At the PBEsol (partly with r²SCAN force constants) + T-matrix and Boltzmann transport level, Zn on B's site in BN [F-43m] (charge -1, no free-carrier scattering, 1e20 defects/cm³) (remark: the same calculation in r2SCAN missed its lab check on dopants that give free carriers) shows a phonon thermal conductivity at 300 K with the defect's mass mismatch but unchanged force constants of 374 W m-1 K-1.
According to PBEsol (partly with r²SCAN force constants) + T-matrix and Boltzmann transport, Be at the C position (Be(C)) in 3C-CSi (charge state +4, off-site Be (interstitial–vacancy-like), free-carrier scattering neglected, defect concentration 1×10²⁰ cm⁻³) (remark: the same calculation in r2SCAN missed its lab check on dopants that give free carriers; the defect's scattering is probably a little low; may not be converged in the phonon mesh; from a small supercell, whose images affect the defect strongly) has a lattice thermal conductivity at 300 K with defect scattering from force-constant changes only of 204 W m-1 K-1.
According to HSE06 (partly with r²SCAN force constants) + T-matrix and Boltzmann transport, Cl in an interstitial position (Clᵢ) in C [Fd3̄m] (defect charge +1, concentration 1e20 cm⁻³, carrier-phonon scattering not included) (remark: the same calculation in r2SCAN missed its lab check on dopants that give free carriers; from a small supercell, whose images affect the defect strongly) has a lattice thermal conductivity at 300 K with defect scattering from force-constant changes only (defect mass neglected) of 729 W m-1 K-1.
According to PBEsol (partly with r²SCAN force constants) + T-matrix and Boltzmann transport, Er on In's site in zinc-blende InP [F-43m] (neutral) (remark: the same calculation in r2SCAN missed its lab check) has a κ_L at 300 K with 1 × 10¹⁷ defects/cm³ of 50.8 W m-1 K-1, a κ_lat(300 K) at a defect concentration of 1×10¹⁸ cm⁻³ of 48.0 W m-1 K-1, a κ_L at 300 K with 1 × 10¹⁹ defects/cm³ of 36.2 W m-1 K-1, a 300 K lattice thermal conductivity at a defect density of 1E20 cm-3 of 20.4 W m-1 K-1 and a phonon thermal conductivity at 300 K and a defect density of 1 × 10²¹ cm⁻³ of 9.25 W m-1 K-1.
At the PBEsol (partly with r²SCAN force constants) + T-matrix and Boltzmann transport level, C at the Si position (C(Si)) in β-N₄Si₃ (neutral defect, directionally averaged) (remark: the same calculation in r2SCAN missed its lab check; this method makes the pure crystal's conductivity far too high) shows a κ_L at 300 K with 1 × 10¹⁷ defects/cm³ of 163 W m-1 K-1, a κ_lat(300 K) at a defect concentration of 1×10¹⁸ cm⁻³ of 162 W m-1 K-1, a κ_L at 300 K with 1 × 10¹⁹ defects/cm³ of 157 W m-1 K-1, a 300 K lattice thermal conductivity at a defect density of 1E20 cm-3 of 127 W m-1 K-1 and a phonon thermal conductivity at 300 K and a defect density of 1 × 10²¹ cm⁻³ of 65.1 W m-1 K-1.
According to PBEsol (partly with r²SCAN force constants) + T-matrix and Boltzmann transport, Au on Al's site in wurtzite AlN [P63mc] (charge +1, 3 unpaired electrons, no free-carrier scattering, 1e20 defects/cm³) (remark: the same calculation in r2SCAN missed its lab check on dopants that give free carriers; the defect's scattering is probably a little low; leaves out scattering by the defect's spin or reorientation; from a small supercell, whose images affect the defect strongly) has a lattice thermal conductivity perpendicular to the c axis at 300 K of 104 W m-1 K-1 and a lattice contribution to the thermal conductivity in the c direction at 300 K of 113 W m-1 K-1.
At the r²SCAN + T-matrix and Boltzmann transport level, Mg at the Zr position (Mg(Zr)) in m-O₂Zr (direction-averaged, q = -2, n_def = 1e20 cm⁻³, carrier-phonon scattering not included) (remark: this method missed its lab check on dopants that give free carriers; the defect's scattering is probably a little low; the host's anharmonic force constants fit less well than usual) shows a κ_ph at 300 K for a 20 nm phonon-boundary scattering length of 4.68 W m-1 K-1, a κ_ph at 300 K for a 100 nm phonon-boundary scattering length of 6.61 W m-1 K-1 and a κ_ph at 300 K for a 1000 nm phonon-boundary scattering length of 8.53 W m-1 K-1.
According to PBEsol (partly with r²SCAN force constants) + T-matrix and Boltzmann transport, Ag at the Al position (Ag(Al)) in α-Al₂O₃ (charge state -2, off-center Ag, phonon-carrier scattering neglected, directionally averaged) (remark: the same calculation in r2SCAN missed its lab check on dopants that give free carriers; the defect's scattering is probably a little low; may not be converged in the phonon mesh) has a κ_L at 300 K with 1 × 10¹⁷ defects/cm³ of 36.4 W m-1 K-1, a κ_lat(300 K) at a defect concentration of 1×10¹⁸ cm⁻³ of 36.1 W m-1 K-1, a κ_L at 300 K with 1 × 10¹⁹ defects/cm³ of 33.8 W m-1 K-1, a 300 K lattice thermal conductivity at a defect density of 1E20 cm-3 of 24.1 W m-1 K-1 and a phonon thermal conductivity at 300 K and a defect density of 1 × 10²¹ cm⁻³ of 10.2 W m-1 K-1.
According to HSE06 (partly with r²SCAN force constants) + T-matrix and Boltzmann transport, S at the As position (S(As)) in zinc-blende AlAs (defect charge +1, concentration 1e20 cm⁻³, carrier-phonon scattering not included) (remark: the same calculation in r2SCAN missed its lab check on dopants that give free carriers; the defect's scattering is probably a little low) has a κ_ph at 300 K for a 20 nm phonon-boundary scattering length of 7.97 W m-1 K-1, a κ_ph at 300 K for a 100 nm phonon-boundary scattering length of 19.3 W m-1 K-1 and a κ_ph at 300 K for a 1000 nm phonon-boundary scattering length of 41.2 W m-1 K-1.
At the HSE06 (partly with r²SCAN force constants) + T-matrix and Boltzmann transport level, Cu in an interstitial position (Cuᵢ) in wurtzite OZn [P6₃mc] (direction-averaged, q = +1, n_def = 1e20 cm⁻³, carrier-phonon scattering not included) (remark: the same calculation in r2SCAN missed its lab check on dopants that give free carriers; the defect's scattering is probably a little low) shows a lattice thermal conductivity at 300 K with defect scattering from force-constant changes only (defect mass neglected) of 36.0 W m-1 K-1.
According to HSE06 (partly with r²SCAN force constants) + T-matrix and Boltzmann transport, Y at the Zn position (Y(Zn)) in GaInO₄Zn [R3m] (ordered cell, q = +1, no phonon-electron scattering, n_def = 1e20 cm⁻³, isotropic average) (remark: the same calculation in r2SCAN missed its lab check on dopants that give free carriers; the defect's scattering is probably a little low; the real, disordered material conducts heat much less well) has a lattice thermal conductivity at 300 K with defect scattering from force-constant changes only of 22.0 W m-1 K-1.
At the HSE06 (partly with r²SCAN force constants) + T-matrix and Boltzmann transport level, interstitial Zn in zinc-blende GeSi [F-43m] (ordered model, neutral) (remark: the same calculation in r2SCAN missed its lab check; from a small supercell, whose images affect the defect strongly; the real, disordered material conducts heat much less well) shows a κ_L at 300 K with 1 × 10¹⁷ defects/cm³ of 132 W m-1 K-1, a κ_lat(300 K) at a defect concentration of 1×10¹⁸ cm⁻³ of 127 W m-1 K-1, a κ_L at 300 K with 1 × 10¹⁹ defects/cm³ of 99.8 W m-1 K-1, a 300 K lattice thermal conductivity at a defect density of 1E20 cm-3 of 51.8 W m-1 K-1 and a phonon thermal conductivity at 300 K and a defect density of 1 × 10²¹ cm⁻³ of 20.1 W m-1 K-1.